Calculated properties

crystal	symmetry	functional	result
SrAgGa$_{3}$	Cmcm, No. 63	r2SCAN	mean Bader basin volume (Sr) 19.4 Å³; mean Bader basin volume (Ag) 24.1 Å³; mean Bader basin volume (Ga) 21.0 Å³
Th$_{3}$Pt	Cmcm, No. 63	r2SCAN	states at the Fermi level per eV per atom of its element (Th 6d) 0.81; states at the Fermi level per eV per atom of its element (Th 5f) 0.33; states at the Fermi level per eV per atom of its element (Pt 5d) 0.14
Ba2Rh5Si4	Fmmm	r2SCAN	elastic constant (C11) 235 GPa; elastic constant (C12) 59.4 GPa; elastic constant (C13) 104 GPa; elastic constant (C22) 141 GPa; elastic constant (C23) 102 GPa; elastic constant (C33) 172 GPa
LaAu2InGa	P4/nmm	r2SCAN	volume 23 Å³/atom
Sc$_{3}$NbPd$_{12}$	P4/mmm, No. 123	r2SCAN	formation energy -0.8 eV/atom
Ni$_{15}$RhGe$_{4}$	P4/mmm, No. 123	r2SCAN	site moments (Rh) 0.97 μB
Bi$_{6}$TaO$_{12}$	R-3, No. 148	r2SCAN	shear modulus 30.7 GPa; Young's modulus 81.1 GPa; Poisson ratio 0.32; density 9.27 g/cm³; hydrostatic bulk modulus 76.1 GPa; universal anisotropy index 1.8
CaNi$_{2}$Ge	Pmmn, No. 59	r2SCAN	electrons per atom (filled shells, Ni 3d) 9.0; band centre from the Fermi level (filled shells, Ni 3d) -1.99 eV; electrons per atom (filled shells, Ge 4s) 1.5; band centre from the Fermi level (filled shells, Ge 4s) -9.59 eV; electrons per atom (filled shells, Ge 4p) 3.6; band centre from the Fermi level (filled shells, Ge 4p) -3.66 eV